Simulation summary

Within MGGAC, YLuSi2O7 in C2 is found to have a computed bandgap energy of 5.65 eV. In the lab, Ru (hexagonal, P63/mmc) shows a band gap of 0 eV (a metal, no gap). Ru in Cmcm was studied in HSE06, where its computed bandgap energy equals 0.00 eV.